First-principles data

According to TASK, Si on Ga's site with added H near the interface of Si3N4 on the polar faces of GaN (0.8 Å into the GaN from interface 1, the Ga face, (0001), of GaN against Si3N4) (remark: one site in one model; shallow levels aren't counted; its depth differs with its charge) has a stable charge with the Fermi level at the VBM of GaN of 2 e and a stable charge with the Fermi level at the CBM of GaN of 0.00 e.